Simulation summary

Crystal	Space group	Case	Method	Remark	Result
LaAsO4	I41/a	P substituting for As, 1 in 10	LDA	doubtful: it includes the strain energy of another functional's geometry	substitution energy -4.1 eV
ordered Li₂BaAs₀.₅P₁.₅	#38	-	GGA-PBEsol	-	transverse wave speed cT in a polycrystalline solid 3.233 km/s; elastic Debye temperature θD 389.5 K
Ba₂AuO₄	#139	(001) surface, film thickness 6.4 Å	r²SCAN	-	mean density of states in a window of roughly ±0.2 eV centred on EF 0.093 states/eV per atom
PtInF₆	#2	neutral interstitial hydrogen atom, 32-atom simulation cell	LDA	-	mean density of states in a window of roughly ±0.4 eV centred on EF 0.265 states/eV per atom
Ba₂Mg₁₇	#166	calcium substituting for barium, 1 in every 4 substituted	LDA	-	mean density of states in a window of roughly ±0.4 eV centred on EF 0.520 states/eV per atom
TaMoS₄	#187	iodine substituting for sulfur (next to 3 Mo), 1 in every 16 substituted	LDA	doubtful: it includes the strain energy of another functional's geometry	substitution energy 1.0 eV
Sc₃AsTe	#11	(010) surface, film thickness 5.9 Å	HSE06	-	mean density of states in a window of roughly ±0.2 eV centred on EF 0.574 states/eV per atom
Co₇PdMn₄Ga₄	#227	widely separated impurity pair	GGA-PBEsol	-	minimum distance between the two palladium atoms 4.938 angstrom
Y2Ni6AlTl3	C2/m	-	GGA-PBEsol	-	mean density of states in a window of roughly ±0.4 eV centred on EF 0.856 states/eV per atom; formation energy referenced to the Cmmm phases of YNi₃Al₂ and YNi₃Tl₂ 3.461 meV/atom
Sc₅CSe₄	#87	neutral missing scandium atom (6-fold site), relative to the pure elements, supercell of 30 atoms	GGA-PBEsol	-	defect formation enthalpy ΔHf 2.3 eV
K2TeBr4I2	C2/m	(001) surface, 12.9 Å film	GAM	-	IP 5.8 eV
CaTi₃Bi₄	#69	tantalum substituting for titanium (site 2 of 2), 1 in every 12 substituted	HSE06	-	mean density of states in a window of roughly ±0.4 eV centred on EF 0.283 states/eV per atom
SrPt₂Cd₄	#136	neutral missing strontium atom, relative to the pure elements, supercell of 28 atoms	HSE06	doubtful: it includes the strain energy of another functional's geometry	defect formation enthalpy ΔHf 3.5 eV
ordered Zr₀.₅Ti₀.₅NiGe	#115	-	HSE06	-	mean atomic volume 16 Å^3/atom
Co₄NiPtAl₆	#12	-	PET-OMat-S (machine-learned potential)	-	transverse wave speed cT in a polycrystalline solid 2.870 km/s; elastic Debye temperature θD 415.5 K
MgCrAlO₄ spinel	#74	-	GGA-PBEsol	-	formation energy per atom -2.4 eV per atom
Cr7Fe	R-3m	-	GGA-PBEsol	-	a 7.937 angstrom; unit cell dimension c 9.737 angstrom
cubic double perovskite strontium aluminum tantalate	-	indium substituting for aluminum, 1 in every 4 substituted	GGA-PBEsol	doubtful: two programs disagree under PBEsol	substitution energy 5.0 eV
H4MnO2Cl2	C2/m	-	r2SCAN+D3(BJ)	not the ground state	highest spin moment of any atom 4.548 μB
Zr₃Ge₂	#127	hafnium substituting for zirconium (6-fold site), 8.33% Hf-doped	GGA-PBEsol	-	mean density of states in a window of roughly ±0.4 eV centred on EF 0.700 states/eV per atom
Nb₂CN	#44	-	MACE-MPA-0 (machine-learned potential)	-	formation energy per atom -0.6 eV per atom
Ca₆FeN₅	#193	neutral interstitial fluorine atom, relative to the pure elements, supercell of 24 atoms	GGA-PBEsol	-	defect formation enthalpy ΔHf -4.2 eV
PbHgSeS	#6	-	HSE12s	-	calculated bandgap 1.2 eV
Mo₃VS₄Te₄	#44	-	r2SCAN+rVV10	-	mean density of states in a window of roughly ±0.4 eV centred on EF 0.384 states/eV per atom